Benchmark for ThSb (Pm-3m)

Bulk modulus: calculated: r2SCAN+rVV10 84.8 GPa; r2SCAN 82 GPa | experiment: 99 GPa (8-coordinate, high-pressure phase)